Computed values

Within HSE06, a 2D sheet of ordered InTe₀.₇₅S₀.₂₅ (remark: doubtful: it includes the strain energy of another functional's geometry) is found to have an alloy formation energy referenced to the corresponding InS and InTe sheets of 8.816 meV atom⁻¹.